Calculated properties

Within r²SCAN shifted to the HSE06 gap, CaCrNpO6 (space group C2/c) is found to have a refractive index at 589 nm at 19° to the c axis of 2.02, a refractive index at 589 nm for light polarized at 21° to a of 2.41 and a nb(589 nm) of 2.43. Within r²SCAN, Ti2MgS4 (space group C2/m) is found to have a 3d-projected electron count per Ti site in the occupied bands of 2.7, a barycentre of the filled part of the Ti 3d band referenced to the Fermi energy of -2.95 eV, a 3p-projected electron count per S site in the occupied bands of 4.9 and a barycentre of the filled part of the S 3p band referenced to the Fermi energy of -3.94 eV. In4Ba (space group P-1) was studied in r²SCAN (remark: metallic, and in good metals electrons carry most of the heat), where its ratio of bulk to shear moduli (K/G) equals 2.13, its longitudinal wave velocity equals 3.03 km/s, its speed of sound (transverse waves) equals 1.63 km/s, its Debye sound velocity vD equals 1.82 km/s, its Debye temperature equals 174 K and its minimum phonon thermal conductivity equals 0.36 W/mK. ZrNi2 (space group Fd-3m) was studied in r²SCAN, where its bulk modulus B equals 181 GPa.